1. AgIn<sub>2</sub>AlSb<sub>2</sub>Te<sub>2</sub> in P-4m2, No. 115, V<sub>In</sub><sup>0</sup> defect: r2SCAN+rVV10 change in total supercell magnetisation on introducing a vacancy 0.00 μB
2. Y<sub>3</sub>CuSiSe<sub>7</sub> in P6<sub>3</sub>, No. 173, As<sub>Se</sub> defect: the study of a defect (r2SCAN, along one configuration coordinate) Huang-Rhys factor of the defect 16.5
3. Cu2NiAlS4 in P-42m: DFT (r2SCAN) mass density 3.97 g/cc, decomposition energy (negative if stable) 30 meV/atom, atomisation energy per atom 4.14 eV/atom, N(E<sub>F</sub>) 0.49 per eV per atom
4. Cu<sub>4</sub>SnSiTe<sub>6</sub> in P1, No. 1: r2SCAN+rVV10 volume 26.9 A^3/atom
5. MgVO<sub>2</sub> in R-3m, No. 166: r2SCAN+U bulk modulus B 175 GPa
6. ThCr2Si2-type YIr<sub>2</sub>Si<sub>2</sub>: DFT (r2SCAN) bulk modulus B 188 GPa
7. LiCd2InS4 in C2/m: HSE06+D3 calculated E<sub>g</sub>^dir 2.34 eV, mass density 4.37 g/cc
8. Hg<sub>3</sub>WO<sub>5</sub> in P3m1, No. 156: DFT (r2SCAN) formation enthalpy -1.16 eV/atom
9. Sc<sub>4</sub>Ir<sub>5</sub>Ga in P4/mmm, No. 123: DFT (r2SCAN) calculated E<sub>g</sub> 0.00 eV
10. K<sub>2</sub>TiO<sub>2</sub>(O<sub>2</sub>) in Pbcn, No. 60: DFT (r2SCAN) depth of the in-gap state of the self-trapped hole 2.91 eV, self-trapping energy E<sub>ST</sub> of a hole 1.42 eV
11. CuHf<sub>3</sub>V<sub>8</sub>O<sub>24</sub> in P-1, No. 2: PBE0 calculated E<sub>g</sub> 3.18 eV
12. Ti<sub>2</sub>AgGa<sub>4</sub>Al in P4/mmm, No. 123: DFT (r2SCAN) calculated E<sub>g</sub> 0.00 eV
13. V<sub>7</sub>Mn<sub>6</sub>Fe<sub>2</sub> in I4/mmm, No. 139: DFT (r2SCAN) volume 13.0 A^3/atom
14. BiCuO<sub>2</sub> in P2/c, No. 13: r2SCAN+U+rVV10 volume 17.8 A^3/atom
15. Ag<sub>3</sub>ZnO<sub>4</sub> in R-3m, No. 166: r2SCAN+rVV10 bulk modulus B 64 GPa
16. Sc<sub>4</sub>Nb<sub>4</sub>F<sub>27</sub> in P-1, No. 2: DFT (r2SCAN) bulk modulus B 52 GPa
17. Cd<sub>7</sub>Zn<sub>24</sub>AlPTe<sub>31</sub> in R3m, No. 160: HSEsol formation enthalpy -0.56 eV/atom
18. SiBCP in P3m1, No. 156: r2SCAN+rVV10 G-modulus 172 GPa, E 398 GPa
19. CsC5 in C2/c: r2SCAN+rVV10 net magnetic moment μ 0.00 Bohr magnetons per atom
20. La2BiO2 in Cmce, elements: metals: DFT (r2SCAN) ΔE for the lowest-energy site swap of two unlike atoms 7.67 eV
21. Nd<sub>5</sub>Er<sub>9</sub>Pt<sub>6</sub> in Cm, No. 8: DFT (r2SCAN) (remark: 4f moments left out) net magnetic moment μ 0.22 Bohr magnetons per atom
22. Co<sub>2</sub>Fe<sub>3</sub>(BO<sub>3</sub>)<sub>5</sub> in C2/c, No. 15, (100) facet, on: cation: r2SCAN+U energy of adsorption of H<sub>2</sub>O at a metal or metalloid ion site -1.03 eV, energy of adsorption of NH<sub>3</sub> at a metal or metalloid ion site -1.40 eV, E<sub>ads</sub>(H<sub>2</sub>O) − E<sub>ads</sub>(NH<sub>3</sub>) on a metal or metalloid ion 0.37 eV
23. InGaAs2 in Pna21, (320) surface: r2SCAN+rVV10 surface energy 0.68 J/m^2
24. NaAcS2 in R-3m: r2SCAN+rVV10 lowest hole effective mass in any crystal direction 1.25 m0, largest principal effective mass of holes 2.12 m0, energy separation between the VBM and the opposite-spin valence band edge 0.00 eV, energy separation between the highest and second-highest valence bands at the VBM k-point 0.21 eV